Simulation summary

| crystal | symmetry | theory | result |
|---|---|---|---|
| orthorhombic lithium sodium tetraborate | No. 43 | r²SCAN shifted to the HSE06 gap | refractive index n_a at 589 nm 1.60; refractive index n_b at 589 nm 1.59; refractive index n in the crystallographic c direction at λ = 589 nm 1.55 |
| monoclinic C₁₂H₂₀O₂ | No. 4 | r²SCAN+rVV10 shifted to the HSE06 gap | refractive index n_b at 589 nm 1.64; 589 nm refractive index along an indicatrix axis inclined at 41° to a 1.64; principal refractive index at 589 nm (axis inclined 32° to c) 1.69 |
| CsRbNpO4 | I4mm | r²SCAN shifted to the HSE06 gap | ordinary refractive index at 589 nm 1.97; refractive index n in the crystallographic c direction at λ = 589 nm 1.95 |
| monoclinic C₄H₃N₅ | No. 14 | r²SCAN+rVV10 shifted to the HSE06 gap | refractive index nearly perpendicular to (100) at a wavelength of 589 nm 1.61; refractive index n_b at 589 nm 1.91; principal refractive index at 589 nm (axis inclined 8° to c) 2.13 |